According to r²SCAN+rVV10, the (1 2 0) facet of ZnGeSb2 in Pna21 has a surface energy of 0.6 J/m².

According to r2SCAN, CaSn2O4 in Imma has a bulk modulus of 77 GPa.

According to r2SCAN, Mn5GaSe8 in F-43m has a volume of 22 Å³ per atom.

At the r2SCAN level, TcCoSi2 in Ibam (spin-paired calculation) shows a density of 7.41 g/cm³, a cohesive energy of 5.44 eV/atom and a states at Fermi level of 0.53 per eV per atom.